Simulation summary

GGA-PBEsol gives Ba2CaTaS6 in C2/m an enthalpy of formation of -1.59 eV/atom.
TM gives chalcopyrite zinc germanium arsenide an enthalpy of formation of -0.10 eV/atom. Experimentally, it has a formation enthalpy of -73.2 kJ/mol, or -0.19 eV/atom.
r2SCAN+D3(BJ) gives trigonal lithium hexafluorozirconate an enthalpy of formation of -3.71 eV/atom.
SCAN gives Sc3ZrSn2 in P-4m2 (remark: doubtful: it includes the strain energy of another functional's geometry) an enthalpy of formation of -0.63 eV/atom.
PET-OMAD-S (machine-learned potential) gives IrPt₂ in P3̄m1 an enthalpy of formation of 0.04 eV/atom.
SOGGA11 predicts that Rb₂InBr₅ in P4/mmm has an enthalpy of formation of -1.27 eV/atom.
rVV10 predicts that ordered TlGaS₁.₅Se₀.₅ in R3m has an enthalpy of formation of -0.39 eV/atom.
r²SCAN predicts that ZrRh2Au in P4/mmm has an enthalpy of formation of -0.73 eV/atom.
WC predicts that K₂TeBr₄I₂ in I4/m (remark: doubtful: it includes the strain energy of another functional's geometry) has an enthalpy of formation of -1.07 eV/atom.
r²SCAN gives TlCu₃O₂ in P2 an enthalpy of formation of -0.50 eV/atom.
MACE-MPA-0 (machine-learned potential) gives ordered Mg₀.₈Zn₀.₂S₀.₂Se₀.₂Te₀.₆ in Cm an enthalpy of formation of -0.93 eV/atom.
OFR2 predicts that Rh₃Ir in Pm3̄m has an enthalpy of formation of -0.01 eV/atom.